A Mo atom (in Cl4Mo; bonded to 4 Cl, and to 4 Pd of the surface) of the adsorbed product of the step MoCl5 → MoCl4* + Cl* on bare Pd(111) (coverage 0.95 per nm²) was studied in PBEsol ΔSCF on r2SCAN+rVV10 geometries (remark: not checked against measurements; may be in another magnetic state; the product may have lower forms; less sure for a transition metal in a compound), where its core-level Mo 3d5/2 binding-energy shift (relative to Mo bonded to 6 C in gaseous hexacarbonylmolybdenum, after adding the adsorbate-free surface's work function) equals -0.79 eV. rutile GeO2 (P42/mnm) with W at 2.08% of the Ge positions and a dopant density of 7.5 × 10²⁰ /cm³ (periodic array of neutral dopants, at the undoped r2SCAN lattice, site symmetry mmm) was studied in r²SCAN (remark: not checked against measurements; another form is close in energy, and other methods may prefer it), where its mean nearest-neighbor distance of W equals 1.986 Å, its shortest nearest-neighbor distance of W equals 1.966 Å, its longest nearest-neighbor distance of W equals 1.996 Å, its displacement of W from the lattice site equals 0.00 Å, its magnetic moment per dopant equals 1.93 μB and its mean nearest-neighbor distance of the replaced atom in the undoped host equals 1.888 Å. Within PBE0-D3(BJ)//ωB97X-D3(BJ), the gas-phase reaction of Rh(hfac)(CO)2 with NH3 to give RhH(hfac)(NH2)(CO)2 (hfac: hexafluoroacetylacetonate) (remark: the same calculation in ωB97M-V missed its lab check on activation energies) is found to have an activation enthalpy at 298 K (from separated reactants, singlet path) of 162.6 kJ/mol. A defect pair of Nb on the Hf site and Sc on the Hf site (Nb_{Hf}–Sc_{Hf}) in monoclinic HfO2 (No. 14) (charge +1, spin 1/2, about C1 symmetry, nucleus: Nb with 7 O at 1.88 to 2.28 Å, part of the defect, 4.27 Å from the atom with the most spin) was studied in r2SCAN on HSE06 geometries (remark: transition-metal guests' couplings missed their lab check; in a test radical the isotropic part was over 25% off the all-electron value), where its isotropic ⁹³Nb hyperfine coupling a equals -0.27 MHz and its axial ⁹³Nb hyperfine coupling b (A∥ = a + 2b) equals -0.13 MHz. Within PBEsol ΔSCF on r2SCAN+rVV10 geometries, a C atom (bonded to 3 H and C; one of 2 alike) of intact adsorbed iPrOH on bare NiSi (010) substrate (Pnma axes, b < a, c) (adsorption density 0.89 nm⁻²) (remark: not checked against measurements; the thin slab distorts; the surface is metastable, as it has a lower form; the hole is probably overscreened in this small cell) is found to have a core-level C 1s binding-energy shift (relative to C bonded to 3 H and C in gaseous iPrOH, a mean over 2 such atoms, after adding the adsorbate-free surface's work function) of -0.52 eV. gaseous WCp(CO)2 (name: dicarbonyl(cyclopentadienyl)tungsten) was studied in PBE0-D3(BJ)//ωB97X-D3(BJ) (remark: a ground state's spin is unsure), where its adiabatic electron affinity equals 1.65 eV. Within RPBE//rev-vdW-DF2, zinc adatom on zinc-precovered rhodium (111) (15.9 × 10¹⁴ preadsorbed atoms/cm²) (periodic surface cell of 1.01 square nanometres) (remark: the same calculation in rev-vdW-DF2 missed its lab check on clean surfaces) is found to have an adsorption energy (negative if bound) of -0.05 eV and a change in adsorption energy from the clean surface (positive if weaker) of 1.16 eV. antipolar o-Hf0.5Zr0.5O2 (Pbca) doped with 3.12 cat.% Y and with H on 1.56% of the anion sites (stress-free, Zr16Hf15YO63H SQS supercell, one configuration) was studied in r2SCAN+rVV10, where its volume per cation site equals 33.41 Å³.